r²SCAN predicts that Y2BiO2 (space group I4/mmm) has a lowest Γ-point phonon frequency excluding acoustic modes (imaginary reported as negative) of 58.57 1/cm.
PBEsol predicts that tetragonal HfIr<sub>4</sub>Al<sub>3</sub> (space group P4/mmm) has a lattice parameter a of 4.163 Å, a length of lattice vector c of 6.644 Å, a theoretical density of 14.83 g/cm^3 and an average nearest-neighbor distance of 2.632 Å.
r²SCAN predicts that cubic IrPdCuGa (space group F-43m) (at 10 GPa) has a lattice parameter a of 5.910 Å, a theoretical density of 13.89 g/cm^3, an average nearest-neighbor distance of 2.559 Å, a shortest Ga nearest-neighbour distance of 2.559 Å, a maximum first-shell Ga–neighbour separation r<sub>max</sub> of 2.559 Å and a volumetric change of -4.121 %.
PET-OMat-S (machine-learned potential) predicts that Ruddlesden-Popper dibarium stannate ((001) plane strained biaxially by -0.8%) has a strain energy of 1.225 meV/atom and a mean biaxial stress (tension positive) of -1.446 GPa.
BEEF-vdW gives trigonal ordered HfS<sub>0.5</sub>SeTe<sub>0.5</sub> (space group P3m1) (+0.75% [11-20] uniaxial strain) an average volume per atom of 28 Å³ per atom.
PBEsol predicts that HfCrPt4 (space group Pmmm) (on the lattice of HfMoPt4) has a D(E) averaged from about 0.2 eV below to about 0.2 eV above E<sub>F</sub> of 0.750 states/eV per atom, a spin polarization near E<sub>F</sub> of 25.30 % and a maximum spin magnetic moment on a single atom of 2.159 μ_B.
DD-r2SCANH gives perfluoromethane phase II a theoretical electronic band gap of 17.3 eV.
HSE12s gives tetragonal Cs<sub>2</sub>RuBr<sub>2</sub>Cl<sub>4</sub> (space group I4/mmm) a total magnetic moment per atom of 0.2 μ_B/atom.
r2SCAN+D3(BJ) predicts that orthorhombic AuAlSeS (space group Pma2) has an average volume per atom of 24 Å³ per atom.
PBEsol on HSE06 bands + spin-orbit coupling gives tetragonal AlBAs<sub>2</sub> (space group P-4m2) (+0.8% [001] uniaxial strain) an isotropically averaged electron mobility μ<sub>e</sub> at 300 K of 240.8 cm² V⁻¹ s⁻¹, a μ<sub>e</sub> along the stress axis at 300 K of 321.1 cm² V⁻¹ s⁻¹, an average μ<sub>e</sub> perpendicular to the stress direction at T = 300 K of 200.6 cm² V⁻¹ s⁻¹, a p-type carrier mobility at 300 K (orientational average) of 963.7 cm² V⁻¹ s⁻¹ and an average hole mobility perpendicular to the stress at 300 K of 1021 cm² V⁻¹ s⁻¹.
PET-OMat-S (machine-learned potential) gives tetragonal YInSc<sub>2</sub>Te<sub>2</sub> (space group P4mm) ((001) plane strained biaxially by +1.6%) a lowest Γ-point phonon frequency excluding acoustic modes (imaginary reported as negative) of 22.29 1/cm.
PET-MAD-S 1.6 (machine-learned potential) predicts that trigonal BaInBi (space group P3m1) has a c<sub>44</sub> of 22.62 GPa, a Poisson's ratio (Hill) of 0.315, a longitudinal sound speed in the polycrystalline material of 2.718 km s⁻¹, a polycrystalline transverse sound velocity of 1.412 km s⁻¹ and an elastic Debye temperature θ<sub>D</sub> of 140.5 K.
PBEsol gives YAP (yttrium monoaluminate) (+2.4% axial strain along [100] at fixed cross-section) (remark: without LO-TO splitting) an ω<sub>max</sub>(Γ) of 688 1/cm.
LDA gives CrCo2Al (space group Fm-3m) (+1% biaxial strain in the (001) plane) a D(E) averaged from about 0.2 eV below to about 0.2 eV above E<sub>F</sub> of 1.084 states/eV per atom, a mean Fermi speed of 1.172 10⁵ m/s, a spin polarization near E<sub>F</sub> of 96.92 % and a maximum spin magnetic moment on a single atom of 1.400 μ_B.
r2SCAN+rVV10 predicts that trigonal TaNb<sub>2</sub>VC<sub>4</sub> (space group P3m1) has an average volume per atom of 12 Å³ per atom.
LDA gives CsVTe3 (space group C2221) (on the lattice of CsVSe3) a D(E) averaged from about 0.2 eV below to about 0.2 eV above E<sub>F</sub> of 0.298 states/eV per atom.